First-principles data

| Compound | Symmetry | Method | Result |
|---|---|---|---|
| tetragonal Ga2AlP3 | #119 | MACE-MPA-0 (machine-learned potential) | E_form -0.50 eV/atom |
| monoclinic ordered Cd0.25Hg0.25Zn0.5Se | #6 | DFT (LDA) | average volume per atom 24.3 Å³ per atom |